An O atom (bonded to 1 In, 1 Ga and 1 Zn; 3.80 Å from the defect) at interstitial H (charge +1; as a hydroxyl; nearest metals Zn at 2.4 Å, Zn at 2.4 Å, Ga at 2.7 Å, In at 2.9 Å and Zn at 3.4 Å) in low-density amorphous InGaZnO4 (4.75 g/cm³) was studied in LAK on r2SCAN geometries (remark: such values missed their lab check; a learned potential made the glass), where its oxygen-17 quadrupolar coupling C_Q equals 4.16 MHz.